A freestanding sheet of InSbS<sub>3</sub> was studied in PBEsol (remark: without LO-TO splitting), where its highest Γ-point phonon frequency equals 289 1/cm.

Within GW (G0W0 from PBE), Al2SeS in P-6m2 (+2.25% biaxial strain in the (0001) plane) is found to have a calculated E<sub>gap</sub> of 2.1 eV.

Within SevenNet-0 (machine-learned potential), ThZr<sub>2</sub>O<sub>6</sub> in P-31m is found to have a polycrystalline shear modulus in the Voigt-Reuss-Hill approximation of 57.85 GPa, a Young's modulus E in the Hill approximation of 154.3 GPa, a highest Γ-point phonon frequency of the simulation cell of 639.9 1/cm, a ν<sub>VRH</sub> of 0.334, a polycrystalline longitudinal sound velocity of 5.996 km/s and a transverse elastic wave velocity in the polycrystal of 2.997 km/s.

Within CHGNet 0.3.0 (machine-learned potential), Ti<sub>3</sub>SeS<sub>2</sub> in Cm (uniaxially strained by +1.6% along [100]) is found to have a ΔE vs. the undeformed cell of 1.030 meV/atom and a uniaxial stress (+ tensile, − compressive) of 1.338 GPa.

Within LDA, CaSeS in Cc is found to have a theoretical density of 3.760 g cm⁻³, an average nearest-neighbor distance ⟨d<sub>NN</sub>⟩ of 2.477 Å, a lattice constant a of 8.896 Å, a lattice constant b of 4.343 Å, a cell parameter along the c axis of 7.948 Å and an interaxial angle β in the conventional cell of 119.6 deg.

Within SevenNet-0 (machine-learned potential), InGa<sub>3</sub>Al<sub>2</sub>N<sub>6</sub> in P3m1 is found to have a lowest zone-centre optic mode frequency (negative when imaginary) of 67.38 1/cm.

Within PBE, AuTl<sub>3</sub> in Pm-3n is found to have a calculated E<sub>gap</sub> of 0.0 eV.

Measurements on HfN (Fm-3m) find a C44 of 150 GPa (rock salt), a Poisson's ratio of 0.25 (cubic) and a Debye temperature of 421 K (B1, calorimetric, computed per mole of metal atoms, not per mole of all atoms, low-temperature specific heat). δ-HfN was studied in PBEsol, where its elastic stiffness constant C<sub>44</sub> equals 125.5 GPa, its ν<sub>VRH</sub> equals 0.255, its polycrystalline longitudinal sound velocity equals 6.083 km/s, its transverse elastic wave velocity in the polycrystal equals 3.490 km/s and its Θ<sub>D</sub> (elastic) equals 513.2 K.